Si (Fd-3m) doped with 0.781 at.% substitutional Sn (3.9×10²⁰ cm⁻³), periodic array of neutral dopants, at the undoped r2SCAN lattice
functional: r2SCAN
remark: not checked against measurements
computed change in Eg due only to the lattice strain from the dopants: 0.008 eV

reaction [Zn(C₂H₄NO₂)(H₂O)₄]⁺ + C₂H₄NO₂⁻ ⇌ [Zn(C₂H₄NO₂)₂(H₂O)₂] + 2 H₂O in aqueous solution, ligand, in any protonation state: glycinate
functional: ωB97M-V/SMD//B3LYP-D4 with no outer waters
remark: this method missed its lab check; the method's mean absolute error on like measurements is 8.1 log units
binding constant expressed as log10 K at 25 °C: 11.0
standard molar Gibbs energy of reaction at 25 °C: -63.0 kJ mol⁻¹

a-In–Ga–Zn–O with cation ratio In:Ga:Zn = 1:3:6, Zn atom (neighbours O at 1.90, 1.93, 2.10 and 2.19 Å; nearest metal Zn at 2.66 Å; 3.9 Å from the defect) at interstitial H (charge +1; as a hydroxyl; nearest metals Zn at 2.5 Å, In at 2.5 Å, Zn at 2.8 Å, In at 2.8 Å and Zn at 2.8 Å)
functional: HSE06 ΔSCF on r2SCAN geometries
remark: not checked against measurements; a learned potential made the glass; without the cell's charged background, about 0.2 eV higher per unit of positive charge
Zn 2p core-level binding energy shift relative to the Zn average in the defect-free film: 0.66 eV

conversion of adsorbed cyclopentadiene to surface-bound cyclopentadienyl and atomic hydrogen on the Hf/N-terminated (100) face of HfN
functional: RPBE//rev-vdW-DF2
remark: not checked against measurements; the program warned about an electronic state
reaction energy with each species adsorbed separately: -0.65 eV